Calculated properties

crystal & symmetry & system & method & remark & result & lab value \\
\hline
orthorhombic Zr$_2$PbBaO$_6$ & Pmm2, orthorhombic & +1% isotropic strain within the (001) plane & PBE & doubtful & orientationally averaged effective hole mass (harmonic average) 1.710 m_0 & - \\
AlIn3O6 & R3 & - & PBEsol & - & theoretical energy gap 1.53 eV & - \\
orthorhombic Zr$_2$BiLiSe$_6$ & Pmm2, orthorhombic & P = 1 GPa & LDA & doubtful: the gap is so narrow that the bands may be inverted & electron effective mass 0.58 m_0 & - \\
monoclinic Al$_4$In$_4$As$_7$Sb & Pm, monoclinic & +1% biaxial (001) strain at constant perpendicular cell length & PBE & - & energy relative to the unstrained structure 2.082 meV per atom; mean in-plane stress (negative in compression) 1.202 GPa & - \\
monoclinic TaNb$_2$TiC$_4$ & P2/m, monoclinic & uniaxially strained by +2.4% along [010] & r2SCAN & without LO-TO splitting & highest phonon wavenumber at q = 0 (without LO–TO splitting) 714 cm^-1 & - \\
tetragonal AlSi$_2$TaO$_8$ & I$\bar{4}$m2, tetragonal & - & revTPSS & - & electron effective mass 1.25 m_0 & - \\
Sn2Ge3 & R-3m & +1.6% biaxial strain in the (0001) plane & GFN1-xTB (tight binding) & - & V/N 28.1 Å³/atom & - \\
Co2Pt5NiSi8 & Cm & +2% uniaxial strain along [100] & PBEsol & - & maximum distance from Ni to its first-shell neighbors 2.835 angstrom; average Poisson strain -0.645 % & - \\
monoclinic Rb$_4$NCl & C2/m, monoclinic & -1.2% isotropic strain within the (001) plane & LDA & - & V/N 39.1 Å³/atom & - \\
orthorhombic Bi$_3$VLa & Pbcm, orthorhombic & - & PBE & - & V/N 28.6 Å³/atom & - \\
rhombohedral ordered Mg$_{0.2}$Zn$_{0.8}$O & R$\bar{3}$m, rhombohedral & [0001], [11$\bar{2}$0] shear strain component = +1.12% & PBE+D3(BJ) & - & theoretical energy gap 1.33 eV & Mg0.2Zn0.8O (alloy, wurtzite, P63mc): optical gap 3.75 eV (film, 300 K, nominal composition, Mg fraction 0.1725 by EDX, Tauc plot of absorption) \\
PbZnSe2 & R-3m & at 1 GPa & PBEsol & - & V/N 22.6 Å³/atom & - \\
tetragonal Zr$_2$Ba$_2$N$_3$F$_3$ & P4mm, tetragonal & -0.5% isotropic strain within the (001) plane & PBE & - & lattice strain Δd/d$_0$ of the (001) planes 0.598 % & - \\
CoRuAl2 & P4/mmm & -3% uniaxial strain along [001] & PBE & - & V/N 12.5 Å³/atom & - \\
orthorhombic NiHfSi$_2$ & Pmn2$_1$, orthorhombic & +0.5% isotropic strain within the (001) plane & WC & - & N(E) within ~0.2 eV of E$_F$ 0.296 states/eV per atom; energy relative to the unstrained structure 0.700 meV per atom; mean in-plane stress (negative in compression) 1.566 GPa & - \\
orthorhombic Nb$_8$C$_3$N$_5$ & Pmmm, orthorhombic & +1.5% biaxial (001) strain at constant perpendicular cell length & PBE & - & ⟨d$_{NN}$⟩ 2.217 angstrom; minimum first-shell distance around Nb 2.167 angstrom; maximum distance from Nb to its first-shell neighbors 2.303 angstrom & - \\